Calculated properties

When the (110) face of ScZrRuCo (space group F-43m) (8.9 Å film) is calculated with BEEF-vdW, the work function Φ is 4.23 eV.
We ran r2SCAN+D3(BJ) on a 2D sheet of NbMoSe4 (space group C2/m) (3 layers) and found that its work function Φ is 5.69 eV.
When the (110) face of Au2Ag8Zn (space group C2/m) (7.8 Å film) is calculated with GAM, the work function Φ is 4.03 eV.
We ran HSE12 on the (11-20) face of Hf2AlC MAX phase (8.1 Å film) and found that its work function Φ is 3.14 eV.